First-principles data

Calculations on LaMnGa2 (space group No. 123) (+1.2% biaxial strain parallel to (001)) with DFT-PBEsol yield a density of states within about 0.2 eV of the Fermi level of 0.817 states/eV per atom, a spin polarisation near the Fermi level of -31.49 %, a largest spin moment on one atom of 3.126 μB, an energy relative to the unstrained cell of 1.738 meV/atom and a mean in-plane stress, positive in tension of 1.381 GPa.

With DFT (LDA), we obtain for GaInNSb (space group R3m) a density of states within about 0.2 eV of the Fermi level of 0.204 states/eV per atom.

With LAK, we obtain for MgSn2CdS4 (space group No. 65) (external pressure of 6 GPa) a density of states within about 0.2 eV of the Fermi level of 0.122 states/eV per atom.

With DFT-PBE, we obtain for ZrSiCSn (space group P3m1) (remark: doubtful: the cell's symmetry or starting geometry may have kept it from a lower structure) a density of states within about 0.2 eV of the Fermi level of 0.543 states/eV per atom.

With DFT-PBE, we obtain for MnFe4Pd2Ni3 (space group No. 99) (+2.25% strain along the [100] axis, no transverse cell relaxation) a density of states within about 0.2 eV of the Fermi level of 0.818 states/eV per atom, a spin polarisation near the Fermi level of -58.56 %, a largest spin moment on one atom of 3.566 μB, an energy relative to the unstrained cell of 5.440 meV/atom and a uniaxial stress, positive in tension of 5.848 GPa.

With LAK, we obtain for PtCo2Si6 (space group No. 71) a density of states within about 0.2 eV of the Fermi level of 0.257 states/eV per atom.

Calculations on Sn3SiGe4 (space group Amm2) (+1.6% uniaxial strain along [001], other dimensions held) with DFT-PBEsol yield a density of states within about 0.2 eV of the Fermi level of 0.098 states/eV per atom.

With SCAN, we obtain for AuAg2In (space group Fm-3m) a density of states within about 0.2 eV of the Fermi level of 0.269 states/eV per atom and a mean Fermi velocity of 13.34 10⁵ m/s.

With revPBE, we obtain for Ag3In3Bi2 (space group Pm) (-1% biaxial strain in the (001) plane) a density of states within about 0.2 eV of the Fermi level of 0.383 states/eV per atom.

With rSCAN, we obtain for SrGe2Si2 (space group P-3m1) a density of states within about 0.2 eV of the Fermi level of 0.217 states/eV per atom.

With r2SCAN+D3(BJ), we obtain for WTiS3Se (space group No. 156) (remark: doubtful) a density of states within about 0.2 eV of the Fermi level of 0.221 states/eV per atom.

With WC, we obtain for TiSi (space group No. 65) (+2% strain along the [010] axis, no transverse cell relaxation) a density of states within about 0.2 eV of the Fermi level of 0.621 states/eV per atom.

Calculations on AuTe2I (space group No. 51) with PW91 (remark: doubtful) yield a density of states within about 0.2 eV of the Fermi level of 0.113 states/eV per atom.

With optB86b-vdW, we obtain for HfZrN (space group Cmmm) (+2% uniaxial strain along [010], other dimensions held) a density of states within about 0.2 eV of the Fermi level of 0.476 states/eV per atom.

Calculations on SnGe3 (space group P-4m2) (+2% uniaxial strain along [110], other dimensions held) with DFT-PBEsol yield a density of states within about 0.2 eV of the Fermi level of 0.065 states/eV per atom, an energy relative to the unstrained cell of 2.716 meV/atom and a uniaxial stress, positive in tension of 1.821 GPa.

With DFT-r2SCAN, we obtain for ZrBi (space group No. 194) a density of states within about 0.2 eV of the Fermi level of 0.500 states/eV per atom.